DFT results

According to rVV10, cristobalite-type GeO2 [#92] (remark: doubtful: it includes the strain energy of another functional's geometry) has a formation energy of -1.61 eV per atom. Measurements on GeO2 (phase not stated) find a formation enthalpy of -131.7 kcal/mol (298 K).

According to WC, defect chalcopyrite CdGa2Te4 [I-4] has a formation energy of -0.33 eV per atom.

At the PET-MAD-S 1.6 (machine-learned potential) level, monoclinic PbSi4CGe4 [#8] shows a formation energy of 0.27 eV per atom.

At the r2SCAN level, tetragonal AlGaAs2 [#123] shows a formation energy of -0.15 eV per atom.

At the PBEsol+D3 level, monoclinic AgP2SbSe6 [#5] (remark: doubtful: it includes the strain energy of another functional's geometry) shows a formation energy of -0.10 eV per atom.

At the LAK level, Nb4CN3 [Cmmm] (remark: doubtful: it includes the strain energy of another functional's geometry) shows a formation energy of -0.98 eV per atom.

At the optB88-vdW level, tetragonal AgIn [#123] (initial structure: P4/mmm) shows a formation energy of 0.04 eV per atom.

According to PBE, hexagonal Ca3Ag3P2Bi [#174] has a formation energy of -0.66 eV per atom.